Calculated properties

As measured, BaAg2GeS4 (I-42m) has a density of 4.93 g/cm³ (tetragonal, calculated from X-ray cell).
Task: estimate the r2SCAN+rVV10 result for BaAg₂GeS₄ [I4̄2m].
Answer: mass density 4.95 g cm⁻³, decomposition energy ΔEd (compound minus competing phases) -31 meV per atom and atomization energy per atom 4.04 eV atom⁻¹

Task: estimate the r2SCAN result for the (02-23) surface of Ti2Mn4Al3 [P-3m1].
Answer: vacuum work function 3.70 eV

Task: estimate the r2SCAN+rVV10 result for InTa2S4 [Imm2].
Answer: mass density 6.61 g cm⁻³, decomposition energy ΔEd (compound minus competing phases) 10 meV per atom, atomization energy per atom 5.63 eV atom⁻¹ and total density of states (TDOS) at EF 0.32 per eV per atom

Q: What does G₀W₀@r2SCAN (with r2SCAN's spin-orbit coupling added) give for ZnAl₂S₄ [I4̄]?
A: The computed direct bandgap Eg,dir (G0W0 with SOC) is 4.96 eV and the computed difference between the direct and fundamental band gaps (G0W0+SOC) is 0.00 eV.

Q: What does r2SCAN+rVV10 give for Li2SrGeTe4 [I-42m]?
A: The magnetic moment is 0.00 μB per atom.

Q: What does r2SCAN give for the Zr₄Pd₂N (111) surface [Fd3̄m]?
A: The r2SCAN E_ads(H₂O, molecular) is -1.01 eV.

Q: What does r2SCAN+rVV10 give for Tl₄Sb [P4/mcc]?
A: The computed band gap is 0.00 eV.

Q: What does r2SCAN give for Y₃ScO₆ [R3̄]?
A: The mass density is 4.80 g cm⁻³, the decomposition energy ΔEd (compound minus competing phases) is -5 meV per atom and the atomization energy per atom is 7.22 eV atom⁻¹.